Computed values

[RPBE on r2SCAN+rVV10 geometries] free-standing defect-free graphene with one Al adatom, at 2% biaxial tensile strain (remark: not checked against measurements): penetration barrier through the sheet from the landing site = 8.32 eV
[r2SCAN+rVV10 on rev-vdW-DF2 geometries] one rhodium atom on an unsupported, defect-free monolayer of 1H-TaS2 (remark: not checked against measurements; a trap on the path costs more to leave; noisy, as this method makes the sheet falsely magnetic): penetration barrier through the sheet from the landing site = 2.44 eV